First-principles data

Q: What does RPBE give for Zr diffusion along the coincidence interface of Mo(001) with TiN(001) (matched at 8:9 surface cells, rotated by 45°, TiN strained by -0.7% and -0.7%) (remark: the same calculation in r2SCAN missed its lab check; an idealized interface)?
A: The energy barrier for migration along [010] of the pair formed by Zr on a Mo site and a Mo vacancy is 2.26 eV and the energy barrier for migration along [-100] of the pair formed by Zr on a Mo site and a Mo vacancy is 2.26 eV.